Calculated properties

crystal & case & method & remark & core-level C 1s binding-energy shift (relative to C bonded to 2 H, N and C in gaseous Zr(NEtMe)4) [eV] & initial-state part of the C 1s shift (relative to C bonded to 2 H, N and C in gaseous Zr(NEtMe)4) [eV] & final-state (screening) part of the C 1s shift (relative to C bonded to 2 H, N and C in gaseous Zr(NEtMe)4) [eV] \\
\hline
α-cristobalite SiO2(101) with 4.9 single silanols per nm² & C atom (in C12H34N4Zr; bonded to 2 H, N and C; one of 4 alike) of reacted Zr(NEtMe)4 (turned into C12H34N4Zr (with H2 from the slab, on O)), coverage 0.61 per nm² & r2SCAN ΔSCF on r2SCAN+rVV10 geometries & not checked against measurements; other products may be lower & 0.99 & 1.54 & -0.55 \\